Calculated properties

amorphous InGaZnO$_{4}$, O atom (bonded to 2 In, 1 Ga and 1 Zn at 1.86 to 2.34 Å), defect-free, quenched sample 1 by r2SCAN with semicore states (remark: such values missed their lab check; a learned potential made the glass) -> quadrupole coupling C_Q of ¹⁷O -3.19 MHz